barium carbide (BaC$_2$) [C2/c] by HSE06 => mean atomic volume 23 Å³/atom